Simulation summary

crystal  space group  functional  B_0 [GPa]  observed
orthorhombic indium sulfide iodide  Pmmn, orthorhombic  r2SCAN+rVV10  23  -
tetragonal HfW2N  P4/nmm, tetragonal  r2SCAN meta-GGA  291  -
orthorhombic Sr2Zn3  Cmcm, orthorhombic  r2SCAN meta-GGA  31  -
cubic V2SiO7  Pa-3, cubic  r2SCAN meta-GGA  70  -
wurtz-stannite Ag2HgGeS4  -  r2SCAN meta-GGA  58  -
cubic Pt7Ge  Fm-3m, cubic  r2SCAN meta-GGA  250  -
tetragonal YCoPO  P4/nmm, tetragonal  r2SCAN meta-GGA  119  -
alpha-lithium aluminate  R-3m, rhombohedral  r2SCAN+rVV10  159  -
monoclinic Zr8C3N2  C2/m, monoclinic  r2SCAN meta-GGA  161  -
beta-Mn-type Mo3Al2C  -  r2SCAN meta-GGA  232  bulk modulus 221 GPa (β-Mn type, polycrystal, 298 K, high-pressure synchrotron XRD)
monoclinic Na3WN3  Cc, monoclinic  r2SCAN+rVV10  59  -
ScPdSn  P-62c  r2SCAN+rVV10  118  -
layered double perovskite La2CuSnO6  -  r2SCAN meta-GGA  149  -
CdI2-type hafnium ditelluride  -  r2SCAN+D4  25  -
tetragonal Hf4AlSi  P4/mcc, tetragonal  r2SCAN meta-GGA  131  -
cubic Mg6FeO8  Fm-3m, cubic  r2SCAN meta-GGA  149  -
monoclinic Tl2TeS4  C2/m, monoclinic  r2SCAN+rVV10  30  -
hexagonal ScPdGe  P-62m, hexagonal  r2SCAN+rVV10  136  -
rhombohedral ScOsP  R3, rhombohedral  r2SCAN meta-GGA  205  -
orthorhombic Ce2Ni2Zn  Immm, orthorhombic  r2SCAN meta-GGA  69  -
V2MoOs  Fm-3m  r2SCAN meta-GGA  280  -
trigonal BaThPd2P2  P-3m1, trigonal  r2SCAN meta-GGA  94  -
orthorhombic BaSm2Te4  Pnma, orthorhombic  r2SCAN meta-GGA  40  -
TiO  P-62m  r2SCAN meta-GGA  234  -